## W(CO)<sub>6</sub> adsorbed on bare hexagonal La<sub>2</sub>O<sub>3</sub>(0001), molecular adsorption, coverage 0.83 nm⁻²
ωB97M-V//r²SCAN+rVV10 results
remark: not checked against measurements
adsorption energy (negative if bound): -1.05 eV

## vacuum-separated Hf<sub>0.5</sub>Zr<sub>0.5</sub>O<sub>2</sub> (-111) slab containing 6 cation layers and constructed from the monoclinic structure (space group P21/c), alternating Hf and Zr planes, bare slab, 2 Sm replacing Hf plus 1 O vacancy per 44 Å² in-plane cell, dopants one cation layer below the surface
PBEsol on r²SCAN+rVV10 geometries results
remark: the same calculation in r2SCAN+rVV10 missed its lab check; includes a move of the O vacancy to the surface
segregation energy from the film's middle (negative if favorable): -0.499 eV per Sm

## hafnium mononitride (HfN) in Fm-3m, No. 225, freestanding 1.17-nm-thick (111)-oriented thin film, conduction along [10-1] at 300 K, 9 layers of atoms, each face ending in hafnium
PBEsol + non-self-consistent spin-orbit coupling on rescaled r²SCAN geometries results
remark: not checked against measurements; functionals differ widely on its moments
ballistic conductance per width: 13.3 G₀/nm
ballistic conductance per cross-sectional area: 0.886 ×10¹⁵ S/m²
ratio to the bulk's ballistic conductance per area: 0.772
ratio to the bulk's conductivity (at the same constant relaxation time): 0.256

## Ti5Si3 in P63/mcm, La on Ti's site, the lowest of the inequivalent sites
optB86b-vdW on r²SCAN geometries results
remark: not checked against measurements
solution energy (against bulk La and bulk Ti): 2.20 eV